Relaxed structures from a DFT study of P on As's site at the Ga core of the perfect 60° dislocation in GaAs (F-43m)

They can include metastable forms and reference structures, such as a clean host or a free molecule. Learned potentials proposed many of the starting structures, and made any amorphous part.

The defect in the dipole's cell (As287Ga288P), relaxed in r2SCAN:
576
Lattice="18.9511 -19.7375 -0.8986 22.6495 19.7375 0.508 0 0 16.0337" pbc="T T T"
As 24.79 -0.439 -0.21
As 23.013 -3.715 0.014
Ga 18.336 -2.884 0.001
Ga 25.317 -2.871 0.017
Ga 23.177 -6.176 0.142
As 16.1 -3.758 0.088
As 20.643 -16.859 0.212
Ga 23.025 -16.026 0.209
As 23.187 -13.56 0.238
As 25.603 -10.278 0.232
Ga 20.924 -9.455 0.224
As 20.871 -6.996 0.165
As 27.95 -6.926 0.206
Ga 16.265 -6.198 0.226
As 30.317 -3.45 0.159
Ga 16.119 -16.032 0.268
As 16.27 -13.58 0.328
Ga 25.552 -12.768 0.254
Ga 18.577 -12.741 0.267
As 18.619 -10.286 0.269
Ga 27.949 -9.444 0.272
Ga 30.29 -6.002 0.265
Ga 14.063 -9.484 0.388
As 14.009 -7.061 0.393
Ga 11.644 -3.019 0.42
As 11.138 -0.645 0.387
As 11.777 -10.291 0.514
Ga 32.828 -2.778 0.482
Ga 9.472 -6.367 0.626
As 33.415 -0.324 0.605
Ga 29.907 1.096 0.593
As 7.159 -7.044 0.732
As 9.469 -3.986 0.748
As 40.432 -0.442 0.664
Ga 35.905 0.458 0.673
As 36.446 2.876 0.835
Ga 5.168 -2.857 0.879
Ga 1.204 0.443 1.05
Ga 32.068 3.956 0.952
Ga 34.431 7.041 0.956
As 5.71 -0.441 1.075
Ga 8.136 0.329 1.07
As 8.822 2.741 1.141
As 32.119 6.35 1.061
Ga 29.809 10.287 1.175
P 29.861 3.304 1.264
Ga 11.358 3.446 1.268
As 11.314 5.997 1.252
Ga 13.65 6.916 1.329
Ga 27.541 7.114 1.286
As 13.655 9.437 1.275
As 27.51 9.525 1.285
Ga 16 10.261 1.349
As 16.061 12.75 1.348
Ga 25.327 13.591 1.348
Ga 25.454 3.73 1.416
As 18.405 6.146 1.413
As 25.31 6.182 1.367
Ga 20.711 6.977 1.412
As 20.667 9.439 1.381
Ga 22.972 10.277 1.36
As 23.025 12.735 1.383
Ga 18.42 13.548 1.396
As 25.5 16.042 1.422
As 14.446 -0.547 1.547
As 16.254 2.83 1.467
As 23.214 2.86 1.523
Ga 18.558 3.68 1.5
As 18.617 16.014 1.453
Ga 20.994 16.858 1.465
Ga 16.676 0.381 1.672
As 21.361 -0.444 1.762
As 28.368 -0.302 1.816
Ga 23.615 0.421 1.758
As 19.52 -3.72 2.027
Ga 21.795 -2.884 1.989
As 26.614 -3.639 2.063
Ga 14.932 -2.932 2.075
Ga 28.956 -2.734 2.085
Ga 19.535 -16.02 2.223
Ga 22.038 -12.733 2.242
As 22.092 -10.267 2.23
Ga 24.423 -9.45 2.226
As 17.419 -7.015 2.23
As 24.391 -6.973 2.162
Ga 19.697 -6.173 2.161
Ga 26.718 -6.124 2.185
As 17.193 -16.882 2.258
As 19.706 -13.563 2.264
Ga 15.179 -12.727 2.347
As 29.115 -10.324 2.294
Ga 17.48 -9.46 2.278
As 31.469 -6.896 2.301
As 15.195 -10.294 2.378
Ga 12.869 -6.266 2.415
Ga 33.846 -6.136 2.444
As 12.749 -3.854 2.402
Ga 10.635 -9.52 2.543
As 34.003 -3.646 2.484
As 10.611 -7.123 2.602
Ga 36.44 -2.871 2.559
As 36.954 -0.436 2.668
Ga 39.351 0.423 2.668
Ga 33.003 0.786 2.705
Ga 6.071 -6.206 2.762
Ga 8.46 -3.095 2.795
As 6.157 -3.775 2.859
Ga 35.451 3.807 2.855
As 35.529 6.225 2.945
As 2.274 -0.417 3.046
As 33.113 3.152 2.972
As 9.051 -0.729 3.096
Ga 4.653 0.436 3.077
As 5.204 2.863 3.109
Ga 7.654 3.618 3.14
Ga 30.981 7.115 3.094
Ga 28.759 3.933 3.229
As 7.758 6.109 3.164
Ga 10.138 6.885 3.236
As 30.963 9.517 3.153
As 12.668 2.701 3.311
As 28.699 6.339 3.269
Ga 12.484 10.311 3.257
Ga 26.383 10.321 3.304
As 26.419 12.753 3.34
Ga 13.147 0.23 3.429
As 26.601 2.931 3.441
Ga 14.989 3.63 3.428
As 14.878 6.116 3.357
As 21.88 6.157 3.424
Ga 17.206 6.958 3.402
Ga 24.159 7.001 3.374
As 17.178 9.436 3.362
As 24.109 9.453 3.358
Ga 19.507 10.256 3.384
As 19.57 12.722 3.397
Ga 21.899 13.559 3.397
Ga 24.431 16.889 3.442
As 19.769 2.853 3.531
Ga 22.042 3.702 3.508
As 22.096 16.018 3.458
As 17.898 -0.45 3.726
Ga 20.157 0.406 3.723
Ga 27.084 0.526 3.717
As 24.856 -0.416 3.787
As 23.023 -3.704 4.022
Ga 18.336 -2.883 4.01
Ga 25.328 -2.856 4.023
Ga 23.183 -6.168 4.15
As 16.1 -3.757 4.097
As 20.642 -16.859 4.218
Ga 23.024 -16.025 4.216
As 23.187 -13.559 4.246
As 25.604 -10.277 4.24
Ga 20.927 -9.451 4.232
As 20.875 -6.99 4.173
As 27.953 -6.924 4.213
Ga 16.266 -6.196 4.234
As 30.319 -3.447 4.18
Ga 16.113 -16.031 4.273
As 16.27 -13.579 4.338
Ga 25.552 -12.768 4.261
Ga 18.577 -12.739 4.275
As 18.621 -10.284 4.277
Ga 27.95 -9.443 4.279
Ga 30.293 -6.003 4.275
Ga 14.066 -9.48 4.399
As 14.009 -7.059 4.402
Ga 11.644 -3.022 4.428
As 11.139 -0.647 4.396
As 11.781 -10.286 4.526
Ga 32.838 -2.784 4.474
Ga 9.472 -6.37 4.634
As 7.159 -7.051 4.74
As 40.425 -0.44 4.661
As 33.469 -0.345 4.739
Ga 35.933 0.454 4.697
As 9.469 -3.988 4.757
As 36.437 2.878 4.843
Ga 5.17 -2.857 4.888
Ga 34.438 7.047 4.98
As 5.714 -0.442 5.082
Ga 8.139 0.329 5.077
Ga 1.2 0.443 5.051
As 8.823 2.741 5.149
Ga 32.109 3.978 5.079
As 32.125 6.365 5.077
As 29.885 3.121 5.21
Ga 29.81 10.279 5.183
Ga 11.359 3.446 5.276
As 11.314 5.997 5.261
Ga 13.651 6.916 5.337
Ga 27.551 7.091 5.289
As 13.655 9.438 5.283
As 27.515 9.508 5.29
Ga 25.45 3.745 5.443
As 18.405 6.145 5.421
As 25.309 6.19 5.381
Ga 20.71 6.976 5.423
As 20.667 9.438 5.39
Ga 15.999 10.262 5.356
Ga 22.971 10.275 5.369
As 23.025 12.733 5.392
As 16.06 12.752 5.354
Ga 18.42 13.549 5.401
Ga 25.327 13.592 5.36
As 25.502 16.042 5.432
As 16.253 2.829 5.476
As 23.216 2.86 5.529
Ga 18.557 3.679 5.508
As 18.617 16.016 5.455
Ga 20.993 16.86 5.469
As 14.444 -0.548 5.556
Ga 16.673 0.381 5.681
Ga 23.632 0.421 5.745
As 21.372 -0.441 5.763
As 28.276 -0.362 5.787
As 19.522 -3.717 6.035
Ga 21.798 -2.881 5.996
As 26.605 -3.657 6.072
Ga 14.931 -2.933 6.083
Ga 28.951 -2.774 6.127
Ga 30.253 0.908 6.099
Ga 19.531 -16.021 6.228
As 22.091 -10.269 6.239
Ga 24.422 -9.454 6.234
As 17.42 -7.014 6.238
As 24.388 -6.978 6.17
Ga 19.699 -6.171 6.169
Ga 26.715 -6.137 6.195
As 17.19 -16.881 6.264
As 19.706 -13.563 6.272
Ga 22.037 -12.734 6.25
As 29.115 -10.322 6.302
Ga 17.482 -9.459 6.287
As 31.472 -6.895 6.31
Ga 15.178 -12.727 6.359
As 15.197 -10.294 6.388
Ga 12.868 -6.267 6.425
As 12.748 -3.855 6.412
Ga 33.849 -6.132 6.451
As 34.005 -3.643 6.49
Ga 10.634 -9.521 6.555
As 10.61 -7.124 6.612
Ga 36.444 -2.874 6.562
As 36.977 -0.442 6.682
Ga 39.362 0.422 6.674
Ga 6.07 -6.209 6.769
Ga 8.459 -3.097 6.803
Ga 32.556 0.749 6.804
As 6.156 -3.777 6.867
Ga 35.463 3.796 6.885
As 2.279 -0.415 7.046
As 33.175 3.09 7.021
As 35.536 6.216 6.96
As 9.048 -0.73 7.106
Ga 4.655 0.437 7.081
As 5.205 2.864 7.115
Ga 7.654 3.619 7.147
Ga 30.988 7.113 7.116
Ga 28.76 3.906 7.247
As 7.758 6.11 7.171
Ga 10.138 6.886 7.243
As 30.961 9.515 7.165
As 12.668 2.701 7.32
As 28.71 6.314 7.27
Ga 12.485 10.311 7.266
Ga 26.388 10.309 7.311
As 26.42 12.745 7.348
Ga 13.145 0.23 7.438
Ga 14.99 3.629 7.437
As 14.877 6.115 7.366
As 21.881 6.156 7.434
Ga 17.206 6.957 7.41
Ga 24.158 7.004 7.389
As 17.178 9.434 7.368
As 24.109 9.454 7.369
Ga 19.506 10.256 7.392
As 19.569 12.722 7.402
Ga 21.898 13.559 7.403
Ga 24.432 16.892 7.448
As 19.769 2.854 7.539
As 26.597 2.91 7.456
Ga 22.044 3.699 7.518
As 22.097 16.018 7.462
As 17.9 -0.449 7.731
Ga 20.161 0.406 7.725
Ga 27.05 0.493 7.745
As 24.827 -0.435 7.798
As 23.017 -3.71 8.031
Ga 18.336 -2.883 8.017
Ga 25.324 -2.872 8.035
As 16.1 -3.757 8.105
As 20.643 -16.857 8.224
Ga 23.025 -16.024 8.222
As 25.605 -10.277 8.248
Ga 20.926 -9.453 8.241
As 20.873 -6.993 8.181
As 27.956 -6.924 8.223
Ga 16.266 -6.197 8.242
Ga 23.18 -6.173 8.159
As 30.338 -3.444 8.198
Ga 16.12 -16.035 8.289
As 16.272 -13.582 8.347
As 23.188 -13.558 8.253
Ga 25.553 -12.767 8.269
Ga 18.577 -12.741 8.285
As 18.621 -10.286 8.286
Ga 27.951 -9.443 8.288
Ga 30.299 -6 8.285
Ga 14.064 -9.482 8.408
As 14.009 -7.06 8.411
Ga 11.643 -3.022 8.437
As 11.137 -0.647 8.406
As 11.78 -10.291 8.535
Ga 32.875 -2.751 8.493
Ga 9.47 -6.371 8.643
As 7.157 -7.052 8.749
As 40.453 -0.443 8.658
As 33.527 -0.332 8.719
Ga 35.931 0.442 8.699
As 9.468 -3.989 8.765
Ga 5.167 -2.856 8.896
As 36.458 2.867 8.864
Ga 34.435 7.041 8.99
As 5.707 -0.44 9.091
Ga 8.133 0.329 9.086
Ga 1.214 0.444 9.054
Ga 32.122 3.962 9.064
As 32.124 6.352 9.096
As 8.821 2.741 9.157
As 29.892 3.103 9.243
Ga 29.808 10.278 9.193
Ga 11.357 3.446 9.285
As 11.313 5.997 9.269
Ga 13.65 6.915 9.346
Ga 27.56 7.068 9.296
As 13.655 9.436 9.291
As 27.517 9.491 9.296
As 18.404 6.146 9.431
As 25.311 6.18 9.388
Ga 20.71 6.977 9.431
As 20.665 9.44 9.399
Ga 16 10.258 9.361
Ga 22.969 10.278 9.379
As 16.064 12.745 9.356
As 23.023 12.736 9.401
Ga 18.422 13.547 9.407
Ga 25.324 13.595 9.364
As 25.497 16.046 9.439
As 16.256 2.83 9.485
As 23.216 2.856 9.539
Ga 18.56 3.68 9.519
Ga 25.454 3.734 9.462
As 18.624 16.012 9.457
Ga 21 16.859 9.474
As 14.446 -0.547 9.563
Ga 16.675 0.381 9.688
As 21.362 -0.445 9.77
As 28.288 -0.365 9.793
Ga 23.618 0.415 9.758
As 19.518 -3.72 10.043
Ga 21.794 -2.886 10.004
As 26.604 -3.661 10.083
Ga 14.932 -2.933 10.091
Ga 28.95 -2.775 10.132
Ga 30.293 0.875 10.113
Ga 19.539 -16.02 10.239
As 22.091 -10.27 10.247
Ga 24.422 -9.455 10.243
As 17.418 -7.016 10.246
As 24.387 -6.98 10.179
Ga 19.696 -6.174 10.177
Ga 26.714 -6.14 10.204
As 17.205 -16.881 10.275
As 19.709 -13.563 10.281
Ga 22.039 -12.734 10.259
As 29.115 -10.324 10.311
Ga 17.48 -9.462 10.295
As 31.474 -6.898 10.319
Ga 15.175 -12.731 10.367
As 15.196 -10.298 10.395
Ga 12.867 -6.267 10.433
As 12.748 -3.854 10.42
Ga 33.855 -6.146 10.453
As 34.03 -3.668 10.487
Ga 10.633 -9.522 10.562
As 10.61 -7.124 10.62
Ga 36.463 -2.875 10.57
As 37.042 -0.45 10.655
Ga 39.397 0.42 10.668
Ga 6.069 -6.206 10.776
Ga 8.458 -3.095 10.811
Ga 32.608 0.701 10.781
As 6.155 -3.775 10.874
Ga 35.446 3.785 10.89
As 33.16 3.07 11.028
As 35.533 6.208 10.969
As 9.048 -0.728 11.113
As 2.268 -0.412 11.063
Ga 4.648 0.437 11.094
As 5.201 2.864 11.124
Ga 30.984 7.112 11.125
Ga 7.652 3.618 11.155
As 7.757 6.109 11.18
As 30.959 9.514 11.174
As 12.668 2.701 11.327
Ga 28.78 3.879 11.308
As 28.712 6.295 11.282
Ga 10.137 6.885 11.252
Ga 12.485 10.31 11.274
Ga 26.385 10.315 11.307
Ga 13.147 0.231 11.446
Ga 14.99 3.63 11.445
As 14.877 6.117 11.374
As 21.881 6.154 11.441
Ga 17.205 6.96 11.42
Ga 24.161 6.999 11.396
As 17.176 9.438 11.379
As 24.109 9.451 11.374
Ga 19.505 10.259 11.402
As 19.567 12.726 11.414
As 26.419 12.749 11.35
Ga 21.895 13.563 11.414
As 19.774 2.854 11.549
As 26.604 2.896 11.468
Ga 22.051 3.698 11.531
As 22.092 16.023 11.476
Ga 24.427 16.893 11.459
As 17.898 -0.45 11.74
Ga 20.158 0.406 11.735
Ga 27.045 0.471 11.747
As 24.817 -0.44 11.801
As 23.011 -3.715 12.038
Ga 18.336 -2.884 12.026
Ga 25.316 -2.876 12.042
As 16.099 -3.757 12.113
As 20.643 -16.859 12.237
Ga 23.025 -16.026 12.234
Ga 20.924 -9.455 12.249
As 20.87 -6.996 12.19
As 27.956 -6.925 12.232
Ga 23.177 -6.177 12.167
As 30.348 -3.443 12.198
Ga 16.12 -16.035 12.293
As 23.188 -13.56 12.263
Ga 25.553 -12.768 12.278
Ga 18.578 -12.741 12.292
As 18.62 -10.287 12.294
As 25.605 -10.278 12.257
Ga 27.951 -9.443 12.296
Ga 16.265 -6.197 12.251
Ga 30.3 -5.996 12.291
As 16.275 -13.583 12.354
Ga 14.063 -9.483 12.414
As 14.009 -7.061 12.419
Ga 11.644 -3.019 12.445
As 11.138 -0.645 12.412
As 11.779 -10.291 12.542
Ga 32.902 -2.779 12.481
As 33.673 -0.402 12.633
Ga 9.471 -6.368 12.65
As 40.428 -0.437 12.688
Ga 36.013 0.428 12.664
As 7.158 -7.046 12.756
As 9.469 -3.986 12.773
Ga 5.167 -2.856 12.904
As 36.463 2.863 12.865
Ga 34.428 7.04 12.992
As 5.708 -0.44 13.1
Ga 8.134 0.329 13.095
Ga 1.199 0.443 13.076
Ga 32.091 3.956 13.057
As 32.118 6.349 13.103
As 8.821 2.741 13.165
Ga 29.807 10.284 13.197
As 29.867 3.114 13.334
Ga 11.358 3.446 13.293
As 11.313 5.997 13.278
Ga 27.546 7.094 13.282
As 13.655 9.438 13.3
As 27.512 9.511 13.294
As 18.405 6.147 13.438
As 25.313 6.176 13.395
Ga 13.65 6.916 13.354
Ga 20.711 6.977 13.439
As 20.666 9.44 13.406
Ga 15.999 10.263 13.374
Ga 22.97 10.278 13.384
As 23.023 12.737 13.408
As 16.059 12.752 13.373
Ga 18.419 13.551 13.421
Ga 25.326 13.593 13.372
As 25.498 16.044 13.447
As 16.255 2.83 13.493
Ga 18.558 3.681 13.525
Ga 25.479 3.725 13.481
As 18.617 16.018 13.48
Ga 20.992 16.863 13.491
As 14.447 -0.546 13.572
As 23.229 2.86 13.553
Ga 16.676 0.382 13.697
As 21.362 -0.444 13.779
As 28.25 -0.386 13.777
Ga 23.618 0.418 13.765
Ga 21.794 -2.885 14.013
As 19.519 -3.72 14.052
As 26.592 -3.673 14.089
Ga 14.933 -2.931 14.1
Ga 28.928 -2.77 14.105
Ga 19.535 -16.022 14.25
As 24.381 -6.987 14.187
Ga 19.696 -6.174 14.186
Ga 26.706 -6.147 14.211
Ga 30.264 0.843 14.182
As 17.196 -16.882 14.286
As 19.706 -13.565 14.29
Ga 22.037 -12.737 14.268
As 22.088 -10.273 14.256
As 29.115 -10.323 14.32
Ga 17.479 -9.462 14.303
Ga 24.418 -9.46 14.251
As 17.418 -7.017 14.255
As 31.471 -6.896 14.328
Ga 15.175 -12.732 14.371
As 15.194 -10.299 14.403
Ga 12.87 -6.263 14.44
As 12.75 -3.851 14.428
Ga 33.848 -6.134 14.474
As 34.006 -3.648 14.523
Ga 32.605 0.666 14.53
Ga 10.637 -9.513 14.567
As 10.613 -7.117 14.627
Ga 36.442 -2.874 14.591
As 36.977 -0.442 14.707
Ga 39.361 0.422 14.708
Ga 6.07 -6.206 14.785
Ga 8.459 -3.095 14.82
As 6.156 -3.775 14.883
Ga 35.434 3.785 14.884
As 33.157 3.027 14.994
As 35.533 6.206 14.969
As 9.049 -0.728 15.121
As 2.272 -0.415 15.073
Ga 4.651 0.436 15.103
As 5.204 2.863 15.134
Ga 30.98 7.134 15.124
Ga 7.653 3.618 15.165
As 7.758 6.11 15.189
As 30.964 9.533 15.18
As 12.668 2.701 15.336
Ga 28.782 4.008 15.327
As 28.685 6.394 15.292
Ga 10.138 6.885 15.261
Ga 12.484 10.311 15.283
Ga 26.386 10.313 15.318
As 14.878 6.117 15.383
As 21.883 6.155 15.448
Ga 17.206 6.959 15.428
Ga 24.162 7.003 15.399
As 17.178 9.437 15.388
As 24.109 9.454 15.381
Ga 19.506 10.258 15.41
As 19.568 12.725 15.423
As 26.42 12.748 15.36
Ga 21.897 13.561 15.422
Ga 13.148 0.231 15.455
As 26.647 2.896 15.486
Ga 14.99 3.631 15.453
Ga 22.044 3.697 15.534
As 22.094 16.02 15.484
Ga 24.429 16.891 15.468
As 19.769 2.853 15.555
As 17.9 -0.45 15.75
Ga 20.161 0.406 15.745
Ga 27.025 0.428 15.745
